DFT results

r²SCAN+rVV10 predicts that a surface N atom (bonded to 2 H and Si, and to In of the adsorbate; donating an H bond to N; level with the adsorbate-free surface's top heavy atom) beside the adsorbed product of the step N-H* + InMe3 → N-InMe2* + CH4 on β-Si3N4(0001) (6.0 NH2/nm², 6.0 NH/nm²) (surface coverage 0.67 nm⁻²) (remark: the product may have lower forms) has a nitrogen–hydrogen bond length of 1.02 angstrom, a nitrogen–silicon bond length of 1.77 angstrom, a N(surface)-In(adsorbate) bond distance of 2.41 angstrom and a H···acceptor distance of the hydrogen bond donated to N of 2.08 angstrom.
r²SCAN+rVV10 gives an N atom (bonded to 2 H and N, and to Si of the surface) of intact adsorbed N2H4 on dried amorphous SiO2, with strained, exposed Si and 1.4 free OH per nm² (coverage 0.69 per nm²) (remark: one small patch, and a learned potential made the glass; the surface is metastable, as it has a lower form) a nitrogen–hydrogen bond length of 1.02 angstrom, a d_N-N of 1.46 angstrom, an adsorbate–substrate bond distance d(N–Si) of 1.90 angstrom and a height above the topmost non-hydrogen atom of the adsorbate-free surface of 0.2 angstrom.